With our DFT code (PBE-D3), we obtain for HF assisted by trifluoroacetic acid at T = 175 °C and P = 3000 Pa (remark: the pressure is the additive's, beside 1,000 Pa of HF) a helper saddle energy (nitride) of -0.64 eV, an additive-assisted fraction of the nitride etch rate of 0.98, an ETS (additive-assisted, on oxide) of 0.03 eV and a log₁₀ of the selectivity S for nitride of 6.03.

With PySCF (B3LYP, small basis), we obtain for HF with O=C(O)C(Cl)(Cl)Cl, 220 °C, 1500 Pa (remark: the pressure is the additive's, beside 1,000 Pa of HF) a helper saddle energy (nitride) of -0.42 eV, an additive-assisted fraction of the nitride etch rate of 0.47, an ETS (additive-assisted, on oxide) of 0.03 eV, a log10 etch rate (nitride, nm/min) of -2.24 and a log₁₀ of the selectivity S for nitride of 2.32.